Computed values

Be3Mg2S2Se3 in #160 by DFT (r2SCAN) → m_h* (harmonic average over directions) 0.680 m₀
SnGe2STe2 in P3m1 by DFT (PBEsol) → m_h* (harmonic average over directions) 0.113 m₀, isotropic shear modulus μ (Hill approximation) 29.75 GPa, Hill Young's modulus E_H 72.98 GPa, elastic modulus C11 99.05 GPa, elastic modulus C12 24.46 GPa
Be2SiCN4 in I212121 by DFT (r2SCAN) → m_h* (harmonic average over directions) 1.435 m₀, frequency of the highest optical mode at Γ in the computed cell 1046 1/cm
HfLi3NaS4 in #215 by DFT (PBEsol) → m_h* (harmonic average over directions) 1.939 m₀, isotropic shear modulus μ (Hill approximation) 9.37 GPa, Hill Young's modulus E_H 24.74 GPa, elastic modulus C11 46.76 GPa, elastic modulus C12 11.06 GPa, elastic modulus C44 5.90 GPa
Zn2CdTe3 in Cmc21 by vdW-DF3-opt1 → m_h* (harmonic average over directions) 0.192 m₀
Zn2Cd4Te5Se in Cm by GLLB-SC → m_h* (harmonic average over directions) 0.242 m₀
Sc3In3GaN7 in R3m by DFT (PBEsol) → m_h* (harmonic average over directions) 0.466 m₀, isotropic shear modulus μ (Hill approximation) 114.2 GPa, Hill Young's modulus E_H 287.5 GPa, elastic modulus C11 372.5 GPa, elastic modulus C12 129.0 GPa
GaLuK2O4 in #10 by optB88-vdW (remark: doubtful) → m_h* (harmonic average over directions) 1.028 m₀
CuAcSO6 in #149 by DFT (PBEsol) (remark: doubtful) → m_h* (harmonic average over directions) 5.415 m₀
Ca2ZnTe3 in P6322 by HSE12 → m_h* (harmonic average over directions) 0.142 m₀, frequency of the highest optical mode at Γ in the computed cell 249.1 1/cm
KN3 in R-3m by mBJ (remark: doubtful) → m_h* (harmonic average over directions) 3.617 m₀
SnGa2ZnN4 in #82 by mBJ → m_h* (harmonic average over directions) 0.442 m₀
AlGa5Sb6 in #21 by DFT (r2SCAN) → m_h* (harmonic average over directions) 0.085 m₀
LaHI2 in #194 by rVV10+SOC → m_h* (harmonic average over directions) 5.107 m₀
SrGeS2 in #166 by LDA (VWN) (remark: doubtful) → m_h* (harmonic average over directions) 0.524 m₀
SnSi9 in #82 by DFT (LDA) → m_h* (harmonic average over directions) 0.211 m₀